Y₂Ge (No. 189) was studied in DFT-r2SCAN, where its magnetisation equals 0.30 T and its spin polarisation at Fermi level equals 80 %.
Within DFT-r2SCAN, NiRuIr₂ (No. 123) is found to have a magnetisation of 0.16 T and a spin polarisation at Fermi level of -24 %.
Y₂V₃O₉ (No. 4) was studied in r2SCAN+U, where its magnetisation equals 0.22 T.
Ra4LuMn3O12 (R-3m) was studied in r2SCAN+U, where its magnetisation equals 0.33 T and its spin polarisation at Fermi level equals 92 %.
Within r2SCAN+rVV10, Sc2HCl3 (C2/m) is found to have a magnetisation of 0.097 T and a spin polarisation at Fermi level of 99 %.
Cr3Ti(PO4)6 (P1) was studied in r2SCAN+U, where its magnetisation equals 0.11 T.
Within DFT-r2SCAN, Rb4Cu3HgF12 (Im-3m) is found to have a magnetisation of 0.12 T and a spin polarisation at Fermi level of -100 %.
CaLa7Sc8O24 (Pm) was studied in DFT-r2SCAN, where its magnetisation equals 0.017 T and its spin polarisation at Fermi level equals -52 %.
Within r2SCAN+U, MnTi(PO₄)₂ (No. 146) is found to have a magnetisation of 0.13 T.
PbUCl₆ (No. 163) was studied in r2SCAN+U, where its magnetisation equals 0.092 T.
Within DFT-r2SCAN, Ni₄Pt₄Cu (No. 139) is found to have a magnetisation of 0.49 T and a spin polarisation at Fermi level of -66 %.
Within DFT-r2SCAN, Sr₂MgPuS₅ (No. 36) is found to have a magnetisation of 0.21 T.
Within DFT-r2SCAN, Fe₄CoPtSi₂ (No. 115) is found to have a magnetisation of 1.37 T and a spin polarisation at Fermi level of 86 %.
Within r2SCAN+rVV10, K2MgUTe4 (P2/m) is found to have a magnetisation of 0.085 T and a spin polarisation at Fermi level of 100 %.
Within DFT-r2SCAN, BaPuV2O8 (C2/m) is found to have a magnetisation of 0.23 T.
CsUMoO₆ (No. 74) was studied in r2SCAN+U, where its magnetisation equals 0.075 T.
Within DFT-r2SCAN, Ti₃VNi₁₂ (No. 123) is found to have a magnetisation of 0.085 T and a spin polarisation at Fermi level of 79 %.
C₈H₁₂CuN₁₈O₆ (No. 2) was studied in r2SCAN+rVV10, where its magnetisation equals 0.027 T.
Mo₃Cr₃Ga₂ (No. 25) was studied in DFT-r2SCAN, where its magnetisation equals 0.070 T and its spin polarisation at Fermi level equals -9 %.
Within DFT-r2SCAN, AmSb₃O₉ (No. 63) is found to have a magnetisation of 0.41 T.
Within r2SCAN+U+rVV10, Pb2Cu10O4(SeO3)4Cl7 (Cm) is found to have a magnetisation of 0.052 T.
Within r2SCAN+rVV10, TlNpBr₆ (No. 148) is found to have a magnetisation of 0.082 T.
MgRh3O6 (P2/m) was studied in DFT-r2SCAN, where its magnetisation equals 0.041 T and its spin polarisation at Fermi level equals -79 %.
Within DFT-r2SCAN, MoFe2Pt9 (P4/mmm) is found to have a magnetisation of 0.047 T and a spin polarisation at Fermi level of 14 %.
Within DFT-r2SCAN, BaPu₂O₆ (No. 162) is found to have a magnetisation of 0.43 T.
Cs₂RhF₆ (No. 139) was studied in DFT-r2SCAN, where its magnetisation equals 0.064 T.
ScZrCo₂ (No. 123) was studied in DFT-r2SCAN, where its magnetisation equals 0.22 T and its spin polarisation at Fermi level equals 53 %.
NaBaNpBr₆ (No. 163) was studied in r2SCAN+U, where its magnetisation equals 0.14 T.
Within r2SCAN+U, FrW2O6 (I41/amd) is found to have a magnetisation of 0.084 T and a spin polarisation at Fermi level of 100 %.
Ba₄SrRu₃O₁₂ (No. 186) was studied in DFT-r2SCAN, where its magnetisation equals 0.079 T.
Within DFT-r2SCAN, Ag₂Cu(NO₃)₄ (No. 2) is found to have a magnetisation of 0.049 T.
Within DFT-r2SCAN, Gd4RhIn (F-43m) is found to have a magnetisation of 0.25 T and a spin polarisation at Fermi level of -2 %.